Ca3LaFe8As8 (P222); DFT-r2SCAN; bulk modulus B0 71 GPa
Zr6In2C (zirconium indium carbide) (Fm-3m); DFT-r2SCAN; bulk modulus B0 112 GPa
Co4BeGeB2 (I4/mcm); DFT-r2SCAN; bulk modulus B0 206 GPa
lithium calcium silicate (I-42m); DFT-r2SCAN; bulk modulus B0 103 GPa
Nb3MoCrSiB2 (Fmm2); DFT-r2SCAN; bulk modulus B0 250 GPa
LiMgCdAlS4 (Pc); r2SCAN+rVV10; bulk modulus B0 55 GPa
Sr3Ru4O16 (strontium ruthenium oxide) (P-4); r2SCAN+U; bulk modulus B0 41 GPa
Cs6Br7 (cesium bromide) (P2/m); r2SCAN+rVV10; bulk modulus B0 16 GPa
MnO(SO4) (C2/c); r2SCAN+U+rVV10; bulk modulus B0 95 GPa
Ir6Pt2B8IBr2 (P-1); DFT-r2SCAN; bulk modulus B0 45 GPa
intermetallic TiRu4Ga3 (I4/mmm); DFT-r2SCAN; bulk modulus B0 230 GPa
Th3N3BrF2 (R-3m); r2SCAN+rVV10; bulk modulus B0 73 GPa
CuV3N2 (copper vanadium nitride) (P-6m2); DFT-r2SCAN; bulk modulus B0 198 GPa
Sc8B8N3Cl (P3m1); DFT-r2SCAN; bulk modulus B0 173 GPa
Zr3AsN3 (C2/m); DFT-r2SCAN; bulk modulus B0 152 GPa
La2Al9 (Cmcm); DFT-r2SCAN; bulk modulus B0 72 GPa